{"formula": "thallium silver zirconium chloride TlAgZrCl₆", "sg": "P3̄1c", "xc": "r²SCAN+rVV10", "ΔE_f [eV/atom]": -1.62}
{"formula": "intermetallic La₂Zn₂Al", "sg": "Cmmm", "xc": "r2SCAN meta-GGA", "atomic volume [Å3/atom]": 24.4}
{"formula": "calcium zinc germanide Ca₂Zn₂Ge", "sg": "C2/m", "xc": "r2SCAN meta-GGA", "atomic volume [Å3/atom]": 22.6}
{"formula": "intermetallic Ba₆RhPt₂Au", "sg": "R3", "xc": "r2SCAN meta-GGA", "spin contribution to the total magnetic moment with SOC [μB per formula unit]": 0.46}
{"formula": "Bi₆AsO₁₂", "sg": "R3̄", "xc": "r2SCAN meta-GGA", "d_NN(As–O) [Å]": 1.87, "d_NN(Bi–O) [Å]": 2.18}
{"formula": "sodium thallium aluminum fluoride NaTl₂Al₃F₁₂", "sg": "R3̄m", "xc": "r2SCAN meta-GGA", "calculated density [g/cm3]": 4.96}
{"formula": "Y₂SiP₄O₁₅", "sg": "P2₁2₁2", "xc": "HSE06 hybrid DFT", "theoretical min. direct gap [eV]": 7.72, "theoretical E_g^SOC [eV]": 7.56}
{"formula": "intermetallic NbWZn₄", "sg": "F4̄3m", "xc": "r2SCAN meta-GGA", "unscreened Drude ħω_p [eV]": 3.67, "lowest bulk plasmon energy [eV]": 17.03, "solar absorptivity of the opaque material [%]": 46, "luminous transmittance of a 10 nm thick film [%]": 21, "average interband ε₂ between 800 and 2500 nm": 30}
{"formula": "lanthanum aluminum silicide La₃Al₂Si₂", "sg": "Immm", "xc": "r2SCAN meta-GGA", "theoretical band-gap energy [eV]": 0.00}
{"formula": "titanium tantalum germanide Ti₅Ta₅Ge₆", "sg": "Amm2", "xc": "r2SCAN meta-GGA", "number of electrons in occupied 3d states per Ti atom": 3.0, "normalized first moment of the occupied Ti 3d projected density of states about E_F [eV]": -1.78, "number of electrons in occupied 5d states per Ta atom": 4.1, "normalized first moment of the occupied Ta 5d projected density of states about E_F [eV]": -2.34, "number of electrons in occupied 4s states per Ge atom": 1.3, "normalized first moment of the occupied Ge 4s projected density of states about E_F [eV]": -9.54}
{"formula": "Tl2Co3ScF12", "sg": "C2/m", "xc": "r²SCAN+U", "magnetic polarization J [T]": 0.13, "spin polarization P at the Fermi energy [%]": 11}
{"formula": "Bi₃SrO₄Cl₃", "sg": "I4mm", "xc": "HSE06 hybrid DFT", "theoretical min. direct gap [eV]": 2.20, "theoretical E_g^SOC [eV]": 1.55, "theoretical direct band gap with SOC [eV]": 1.95}
{"formula": "intermetallic GdNi", "sg": "Cmcm", "case": "155Gd Mössbauer spectrum", "xc": "r2SCAN meta-GGA", "Gd isomer shift relative to the SmPd₃ source [mm/s]": 0.06, "eQV_zz(Gd) [mm/s]": 1.36, "electric field gradient V_zz at Gd [×10²¹ V/m²]": 3.08, "quadrupole asymmetry parameter for gadolinium": 0.76}
{"formula": "manganese vanadium sulfide MnV₄S₈", "sg": "P6₃/mmc", "xc": "r2SCAN meta-GGA", "electric field gradient V_zz at Mn [×10²¹ V/m²]": -2.31, "quadrupole asymmetry parameter for manganese": 0.17, "magnitude of the Mn quadrupole coupling constant [MHz]": 18.4, "highest NQR transition frequency for Mn [MHz]": 5.50}
{"formula": "Ba2Au3GaSb4", "sg": "P-4m2", "xc": "r²SCAN+rVV10", "bulk modulus K [GPa]": 66}
{"formula": "hafnium nickel phosphide Hf₃Ni₇P₄", "sg": "C2/m", "xc": "HSE06 hybrid DFT", "theoretical band-gap energy [eV]": 0.00}